amorphous In-Ga-O with In:Ga = 2:1, O atom (bonded to 4 In at 2.13 to 2.24 Å), undefected host, quenched structure no. 7 by HSE06 on r²SCAN geometries (remark: such values missed their lab check; a learned potential made the glass) => oxygen-17 quadrupolar coupling C_Q -1.15 MHz
amorphous phase of In-Ga-Zn-O with 1:4:1 cation stoichiometry, O atom (bonded to 1 In and 2 Ga; 3.37 Å from the defect) at an O vacancy holding two H (charge 0; as two H on metals; the missing O was bonded to 1 In, 1 Ga and 2 Zn; nearest metals Zn at 1.9 Å, Zn at 2.0 Å, In at 2.2 Å, Ga at 2.3 Å and Ga at 3.6 Å) by r2SCAN (remark: such values missed their lab check; a learned potential made the glass; includes a lasting rearrangement of the glass) => oxygen-17 quadrupolar coupling C_Q 5.41 MHz, η_Q 0.24
amorphous Ga-Zn oxide (Ga:Zn = 1:1), O atom (bonded to 1 Ga and 2 Zn; 3.08 Å from the defect) at an O vacancy (charge 0; the missing O was bonded to 1 Ga and 3 Zn; nearest metals Zn at 1.6 Å, Ga at 1.6 Å, Zn at 1.8 Å, Ga at 3.0 Å and Zn at 3.0 Å) by LAK on r²SCAN geometries (remark: such values missed their lab check; a learned potential made the glass) => oxygen-17 quadrupolar coupling C_Q -5.63 MHz
amorphous phase of In-Ga-Zn-O with 3:2:1 cation stoichiometry, O atom (of a hydroxyl; neighbours In at 2.21 Å (which has 6 O), In at 2.22 Å (5 O), In at 2.55 Å (4 O); H at 0.969 Å; 0.97 Å from the defect) at interstitial H (charge -1; as a hydroxyl; nearest metals In at 2.6 Å, Ga at 2.6 Å, In at 2.6 Å, In at 2.6 Å and Ga at 2.9 Å) by LAK on r²SCAN geometries (remark: such values missed their lab check; a learned potential made the glass; it may ionize in a larger cell; metals trap two of the electrons, and in HSE06 such forms are almost never as stable as charge +1) => oxygen-17 quadrupolar coupling C_Q -7.08 MHz, η_Q 0.11